DFT results

Crystal	Space group	System	Method	Result
ordered NiGe0.5Si0.5	-	slab cut parallel to the (100) plane, about 9 Å thick, with V for the outermost Ge	PBE+rVV10L	D(E) averaged from about 0.2 eV below to about 0.2 eV above EF 0.668 states/eV per atom; electron spin polarization in an energy window around EF 41.81 %; largest on-site spin moment 1.686 Bohr magnetons
NiPd	R-3m, #166	Co_Ni, 1 in 16	SCAN	D(E) averaged from about 0.4 eV below to about 0.4 eV above EF 0.499 states/eV per atom; electron spin polarization in an energy window around EF -32.21 %; net magnetic moment of the simulation cell (spin only) 19.15 Bohr magnetons; largest on-site spin moment 2.065 Bohr magnetons